When RuMoWO₉ in P4mm, No. 99 is calculated with DFT-PBEsol (remark: doubtful), the mean nearest-neighbour (NN) spacing is 1.881 Å, the shortest bond length from O to its first coordination sphere is 1.861 Å and the d_max from O to its first coordination shell is 1.911 Å.
We ran DFT-r2SCAN on Ga₆P₂As₃Sb in P3m1, No. 156 (lattice fixed to that of In₆P₂As₃Sb) and found that its mean nearest-neighbour (NN) spacing is 2.510 Å and its average first-shell bond length around the Ga site is 2.901 Å.